First-principles data

rhombohedral BiFeO₃ [R3c, no. 161]
functional: DD-PBE0
net magnetic moment: 0.00 μB/atom
lab value: BiFeO3 (perovskite): saturation moment per atom = 0.01 μB (in a saturating field, 5 K, weak ferromagnetism of canted antiferromagnet, epitaxial film, SQUID magnetometry)